Calculated properties

Within HISS, PtPdSe4 (C2/m) (biaxially strained by +1.5% in the (100) plane) is found to have an average DOS within approximately ±0.2 eV of the Fermi level of 0.203 states/eV per atom.

Ti4ZnInP2 (P-6m2) was studied in SOGGA, where its average DOS within approximately ±0.2 eV of the Fermi level equals 0.688 states/eV per atom.